Calculated properties

the reaction Al(CH2CHCH2)I* → AlI* + CH2CHCH2* on Al/Rh-terminated RhAl(110)
functional: optB88-vdW//rev-vdW-DF2
remark: this method puts whole depositions too far uphill
reaction energy (each species adsorbed separately): -0.25 eV

monoclinic IGZO (InGaZnO4) (P2/m), zinc antisite on the gallium site, Ga and Zn ordered in rows, charge +1, spin 1, about Cs symmetry, nucleus: Zn with 5 O at 1.93 to 2.18 Å, part of the defect, 2.07 Å from the atom with the most spin
functional: r2SCAN on HSE06 geometries
remark: a mean over unlike nuclei or directions
net spin on the atom (in its Voronoi cell): 0.038 electrons

hydroxylated (001) surface of monoclinic HfO2 with 7.6 bridging OH groups per nm², N atom (in C6H16HfN2; bonded to 2 C and Hf) of the adsorbed product of the step O-H* + O-Hf(NEtMe)3* → (O)2Hf(NEtMe)2* + HNEtMe (earlier: Hf(NEtMe)4 binds at O-H and loses NEtMe as HNEtMe), coverage 0.95 per nm²
functional: r2SCAN ΔSCF on r2SCAN+rVV10 geometries
remark: its lab check passed, but had no case like this; the product may have lower forms
core-level N 1s binding energy (from the vacuum level of the adsorbate-free surface, calibrated to one measured line): 402.65 eV

wurtzite-type GaN with lithium substituted on 12.5% and silicon on 25% of the cation sites, stress-free, one quasi-random Ga30Si12Li6N48 cell
functional: LDA
remark: not checked against measurements
electromechanical coupling kt²: 2.0 %

cubic carbon (C) (Fd-3m), cadmium substitutional, charge -2, no free-carrier scattering
functional: r2SCAN + T-matrix and Boltzmann transport
remark: this method missed its lab check on dopants that give free carriers; rough, as it's largely extrapolated to long waves
lattice thermal conductivity at 300 K (1e21 defects/cm³): 111 W/(m K)

gas-phase reaction W(OEt)6 + H2O → W(OH)(OEt)5 + EtOH
functional: ωB97M-V//PBE0-D3(BJ)
remark: not checked against measurements
reaction enthalpy at 298 K: 17.5 kJ/mol
Gibbs energy of reaction at 298 K and 1 bar: 7 kJ/mol
Gibbs energy of reaction at 500 K and 1 bar: -2 kJ/mol
Gibbs energy of reaction at 700 K and 1 bar: -10 kJ/mol

the aqueous oxidation of the Ge-H bond of Ge(GeH3)(OH)2-H (a cluster model of germanium) by HO2⁻, 3 further explicit waters, etchant at 1 mol/L, multistep oxidation
functional: ωB97M-V/SMD//B3LYP-D4
remark: this method missed its lab check; probably too high, as this functional overestimates saddles with a long O-O bond; ωB97M-V's barriers for Ge and SiGe are far above those from measured etch rates
gas-phase electronic part of the Gibbs energy barrier at 25 °C: -31.9 kJ/mol
continuum solvation part of the Gibbs energy barrier at 25 °C: 82.7 kJ/mol
zero-point part of the Gibbs energy barrier at 25 °C: 3.6 kJ/mol
thermal enthalpy part of the Gibbs energy barrier at 25 °C: -0.3 kJ/mol
entropic (-TΔS) part of the Gibbs energy barrier at 25 °C: 52.3 kJ/mol

gaseous AsH2Ph⁺, doublet, cation of: phenylarsine
functional: ωB97X-D3(BJ)
As-H distance (center to ligand): 1.499 Å
As-C distance (center to ligand): 1.855 Å
C-As-H angle: 109 degrees
H-As-H angle: 108 degrees

1 ML H(fcc)/Ru(0001), N atom (in C6H19N2Si, which has no bond to the surface; bonded to H, 2 C and Si) of reacted SiMe2(NMe2)2 (turned into C6H19N2Si (with H from the slab, with no bond to the surface)), coverage 0.99 per nm²
functional: PBEsol ΔSCF on r2SCAN+rVV10 geometries
remark: not checked against measurements; other products may be lower; the hole is probably overscreened in this small cell; a charge-transfer final state, so the main line may lie higher
core-level N 1s binding-energy shift (relative to N bonded to 2 C and Si in gaseous SiMe2(NMe2)2, after adding the adsorbate-free surface's work function): 3.02 eV

the gas-phase dissociative ionization e⁻ + LaBr2 → LaBr + Br⁺ + 2 e⁻
functional: B2GP-PLYP-D3(BJ)//ωB97X-D3(BJ)
remark: not checked against measurements; a ground state's spin is unsure
thermochemical threshold energy at 0 K: 16.33 eV

AlN in the NaCl (B1) structure containing 8.33% magnesium and 4.17% tantalum on the metal sites, stress-free, one quasi-random Al42Mg4Ta2N48 cell
functional: r2SCAN+rVV10
effective coordination number of Al: 5.9
mean bond length of Al: 2.027 Å
effective coordination number of Ta: 5.9
mean bond length of Ta: 2.061 Å
effective coordination number of Mg: 6.0
mean bond length of Mg: 2.114 Å

aqueous species Sr(NH2OH)(H2O)7²⁺, dodecahedral, singlet, ligand bound by 1 amine N, protonated at O on N; ligand, in any protonation state: hydroxylamine
functional: B3LYP-D4/C-PCM with no outer waters
O-H bond length of the most positive H: 0.971 Å
zero-point energy: 539.4 kJ/mol
coordination number of Sr: 8

BH3 adsorbed on Rh(211)
functional: RPBE//rev-vdW-DF2
remark: the same calculation in rev-vdW-DF2 missed its lab check on binding energies
harmonic free energy of adsorption at 10 Pa (200 °C): -1.00 eV
harmonic free energy of adsorption at 10 Pa (300 °C): -0.75 eV
harmonic free energy of adsorption at 10 Pa (400 °C): -0.51 eV

antipolar Pbca-HfO2 with 6.25% of the host cations replaced by gadolinium and 6.25% by tantalum, stress-free, one quasi-random Hf28Gd2Ta2O64 cell
functional: r2SCAN+rVV10
remark: not checked against measurements
energy relative to the polar Pca21 phase: -19.4 meV per formula unit

wz-GaN with a cation-site Lu concentration of 8.33%, stress-free, one quasi-random Ga44Lu4N48 cell
functional: GGA-PBEsol
remark: not checked against measurements
static permittivity perpendicular to c (at fixed strain): 10.40
static permittivity along c (at fixed strain): 11.76

wurtzite gallium nitride, oxygen incorporated on the nitrogen sublattice neighboring a gallium monovacancy, charge -1, spin 1/2, about C1 symmetry, nucleus: Ga with 4 N at 1.92 to 1.95 Å, 1.92 Å from the atom with the most spin
functional: HSE
remark: the isotropic part lacks core polarization
principal ⁶⁹Ga hyperfine value (smallest in size): -102 MHz
principal ⁶⁹Ga hyperfine value (middle in size): -105 MHz
principal ⁶⁹Ga hyperfine value (largest in size): -106 MHz

anatase TiO2 with 1 In for Ti and 1 P for Ti in 8 formula units, lowest arrangement found, stress-free, space group Cm, the ideal anatase cell's axes a ≤ b, single domain at 0 K and fixed strain
functional: GGA-PBEsol
remark: the same calculation in r2SCAN+rVV10 missed its lab check; the cell is polar, so this may be a frozen ferroelectric's response
permittivity between fields of ±1 MV/cm (along a): 45.3
polarization induced by 1 MV/cm (along a): 3.93 μC/cm²
energy density stored at 1 MV/cm (along a): 1.94 J/cm³

tetragonal (P42/nmc) Hf0.5Zr0.5O2 with Cd on 3.12% of the cation sites and compensating vacancies on 1.56% of the O sites, stress-free, one quasi-random Zr16Hf15CdO63 cell
functional: r2SCAN+rVV10
effective coordination number of O: 3.3
mean bond length of O: 2.148 Å

Cl replacing Al at the coincidence interface between RuAl(110) and Ti(0001), one solute atom per 1.26 nm², matched at 10:18 surface cells, rotated by 5.3°, Ti strained by -2.2% and -4.2%
functional: RPBE
remark: the same calculation in r2SCAN missed its lab check; an idealized interface, with no sites tried inside the Ti; the conductor would break within itself first
Rice-Wang change in the work of separation per solute atom (negative if embrittling) (solute on the Ti fracture surface): -3.38 eV

diamond-cubic germanium (Fd-3m), platinum interstitial, with the pure elements as reservoirs
functional: r2SCAN with HSE06 band edges
remark: an unsure finite-size correction; a lower state may be missing; not checked against measurements
formation energy with Fermi level in mid gap: 1.70 eV
most stable charge with Fermi level in mid gap: 0.00 e

am-SiO2 with a surface OH concentration of 4.1 per nm², Cl atom (in C3H7ClSi; bonded to Si; accepting an H bond from O) of the adsorbed product of the step O-H* + O-Si(nPr)Cl2* → (O)2Si(nPr)Cl* + HCl (earlier: Si(nPr)Cl3 binds at O-H and loses Cl as HCl), coverage 0.69 per nm²
functional: HSE06 ΔSCF on r2SCAN+rVV10 geometries
remark: not checked against measurements; one small patch, and a learned potential made the glass; the surface is metastable, as it has a lower form; the product may have lower forms
core-level Cl 2p3/2 binding-energy shift (relative to Cl bonded to Si in gaseous Si(nPr)Cl3): -0.13 eV

beta-Si3N4 (P63/m), interstitial Si, charge +3, spin 1/2, about Cs symmetry, nucleus: N with 4 Si at 1.77 to 1.93 Å, 1.93 Å from the atom with the most spin, mean of 2 alike
functional: r2SCAN on HSE06 geometries
remark: in a test radical the isotropic part was over 25% off the all-electron value
isotropic ¹⁴N hyperfine coupling a: 3.98 MHz
axial ¹⁴N hyperfine coupling b (A∥ = a + 2b): 1.31 MHz

the aqueous reaction H2O + GeH(OH)(SiH3)2 → GeH(OH)2(SiH3) + SiH4, undissociated molecules at 1 mol/L in pure water, no explicit solvent
functional: PBE0-D3(BJ)/SMD//B3LYP-D4
remark: checked against only a few measurements
Gibbs energy of reaction at 25 °C: -16.0 kJ/mol

gas-phase dissociation BMe2(StBu)⁺ → BMe2⁺ + StBu
functional: ωB97M-V//ωB97X-D3(BJ)
remark: not checked against measurements
dissociation energy at 0 K: 1.85 eV

FeSi-type ruthenium monosilicide, iron interstitial, with the pure elements as reservoirs
functional: rev-vdW-DF2 with HSE06 band edges
remark: an unsure finite-size correction; a lower state may be missing; not checked against measurements
formation energy with Fermi level in mid gap: 3.76 eV
most stable charge with Fermi level in mid gap: 0.00 e

amorphous Y2O3, reaction Y-O + H2O → Y-OH + H-O of one molecule with one Y-O bond, at one 2.49 Å bond picked as typical, with the attacked Y bonded to 5 O, and the leaving O to 4 Y at angles of 102°, 114° and 115° to the bond
functional: rev-vdW-DF2 on r2SCAN+rVV10 geometries
remark: the same calculation in r2SCAN+rVV10 missed its lab check on reaction energies; a learned potential made the glass; other bonds change too; the search is unsure in glasses with a metal; the molecule falls apart with no barrier; the attacked bond doesn't fully break
reaction energy (from the free gas and the empty glass, negative if favourable): 0.73 eV

thiophene adsorbed on Si(100)-(2×1), with one Cl on each dimer atom, coverage 0.85 per nm², intact
functional: RPBE-D3//r2SCAN+rVV10
remark: not checked against measurements
adsorption energy (negative if bound): -0.26 eV

wurtzite-type AlN with calcium substituted on 16.7% and silicon on 16.7% of the cation sites, (0001) film at +1% biaxial strain, one quasi-random Al32Ca8Si8N48 cell
functional: GGA-PBEsol
remark: not checked against measurements
static permittivity perpendicular to c (at fixed strain): 9.95
static permittivity along c (at fixed strain): 11.50

gas-phase reaction Ru(EtCp)(dmpd) + NH3 → Ru(EtCp)(NH2) + Hdmpd, dmpd: 2,4-dimethylpentadienyl
functional: transition-state theory on r2SCAN-D4//PBE0-D3(BJ)
remark: not checked against measurements; the saddle lies below the separated products; the barrier from the reactants' complex may be much higher
log10 of the rate per molecule in s⁻¹ under 100 Pa of the co-reactant (200 °C): -12.5
log10 of the rate per molecule in s⁻¹ under 100 Pa of the co-reactant (300 °C): -8.5
log10 of the rate per molecule in s⁻¹ under 100 Pa of the co-reactant (400 °C): -5.7

gaseous WO(OH)⁻, triplet, anion of: hydroxooxotungsten
functional: B2GP-PLYP-D3(BJ)//ωB97X-D3(BJ)
remark: the singlet is spin-contaminated, so the true gap is probably about twice this; a ground state's spin is unsure
electronic energy of the singlet relative to the triplet: 0.27 eV

Li2Si (R-3m), r2SCAN structure
functional: HSE
mean Fermi velocity: 9.03 ×10⁵ m/s

amorphous Al2O3 with 7.2 OH per nm², Mo(CO)6 adsorbed on a full inhibitor layer of hexafluoroacetylacetone (enol) (bound by Hhfac + OH* → C5HO2F6* + H2O; 2.7 per nm²), less one molecule per cell,, 1.11 nm² cell
functional: transition-state theory on r2SCAN+rVV10
remark: not checked against measurements; one patch of a glass that a learned potential made; the slab has a lower form; with estimated vibrations
Arrhenius activation energy of molecular desorption (250 °C): 0.50 eV
log10 of the prefactor of molecular desorption in s⁻¹ (250 °C): 16.4
log10 of the rate constant of molecular desorption in s⁻¹ (150 °C): 10.5
log10 of the rate constant of molecular desorption in s⁻¹ (250 °C): 11.6
log10 of the rate constant of molecular desorption in s⁻¹ (350 °C): 12.4